Computed values

compound	space group	case	functional	volume [Å³ per atom]
Ge2 Si4 W3	Cm, #8	at 2 gigapascals	DFT-PBE	14.1